{"formula": "ZnAl₃", "sg": "#65", "xc": "PBEsol", "resistivity ρ at 300 K [uOhm cm]": 4.2}
{"formula": "IrRuSi₂", "sg": "#31", "xc": "PBEsol", "resistivity ρ at 300 K [uOhm cm]": 44.0}
{"formula": "TiV₂", "sg": "#139", "xc": "PBEsol", "remark": "doubtful", "resistivity ρ at 300 K [uOhm cm]": 50.9}
{"formula": "NaBaNb₂O₆", "sg": "#123", "xc": "PBEsol", "resistivity ρ at 300 K [uOhm cm]": 13.8}